crystal & symmetry & case & theory & remark & result \\
\hline
dhcp gold & - & - & rev-vdW-DF2 & doubtful & Fermi velocity averaged over the Fermi surface 13.21 10⁵ m/s \\
lead silicide (Pb$_2$Si) & Imm2 & - & PET-OMAD-S (machine-learned potential) & - & cell volume per atom 33.2 Å³/atom \\
Mo-Ru-Cu-Al compound Mo$_2$RuCuAl$_8$ & Pmm2 & biaxially strained by -1% in the (001) plane & PBEsol & - & calculated electronic band gap 0.00 eV \\
Ba2GaTaO6 & P4/mmm & +2.4% biaxial strain in the (100) plane & PBEsol & - & cell volume per atom 13.5 Å³/atom \\